Simulation summary

We ran hybrid DFT (HSE06) on Zr3C2 (P-3m1) (+0.75% biaxial strain in the (11-20) plane) and found that its lowest zone-centre optic mode frequency (negative when imaginary) is 119.1 cm-1. We ran DFT-PBEsol on TiMoInC (P-6m2) and found that its lowest zone-centre optic mode frequency (negative when imaginary) is 67.87 cm-1, its phonon-induced electrical resistivity parallel to the basal plane at 300 K is 31.23 μΩ cm, its ρ_ph(300 K) along c is 64.89 μΩ cm, its λ_ep is 0.302 and its electron mean free path at 300 K is 5.208 nm. We ran MACE-MPA-0 (machine-learned potential) on pyrochlore Lu2V2O7 (Fd-3m) and found that its lowest zone-centre optic mode frequency (negative when imaginary) is 45.52 cm-1. We ran DFT-PBEsol on TiRhAs (F-43m) and found that its lowest zone-centre optic mode frequency (negative when imaginary) is 222.2 cm-1, its mean clamped-ion dielectric constant is 18.53, its static refractive index n(0) averaged over directions is 4.304 and its optical birefringence (extraordinary minus ordinary) is 0.000. We ran DFT (r2SCAN) on ZrVAl2 (I4/mmm) and found that its lowest zone-centre optic mode frequency (negative when imaginary) is 85.68 cm-1, its phonon-induced electrical resistivity parallel to the basal plane at 300 K is 17.17 μΩ cm, its ρ_ph(300 K) along c is 22.16 μΩ cm, its λ_ep is 0.336 and its electron mean free path at 300 K is 8.596 nm. When SnSi2 (I-4m2) (at p = 2 GPa) is calculated with DFT-PBEsol, the lowest zone-centre optic mode frequency (negative when imaginary) is 57.46 cm-1, the mean phonon thermal conductivity κ_ph at a temperature of 300 K is 37.42 W/mK, the κ_L perpendicular to c at 300 K is 41.81 W/mK and the lattice thermal conductivity (κ_xx + κ_yy + κ_zz)/3 at 300 K with one isotope per element is 41.16 W/mK. We ran hybrid DFT (HSE06) on CdZnGeO4 (Pmc21) (remark: doubtful: it relaxed to a cell whose proportions differ from the given one's by over 8%) and found that its lowest zone-centre optic mode frequency (negative when imaginary) is -25.04 cm-1. We ran DFT-PBEsol on CsBrF2 (R-3m) and found that its lowest zone-centre optic mode frequency (negative when imaginary) is 64.72 cm-1, its mean clamped-ion dielectric constant is 2.758, its static refractive index n(0) averaged over directions is 1.661 and its optical birefringence (extraordinary minus ordinary) is 0.228.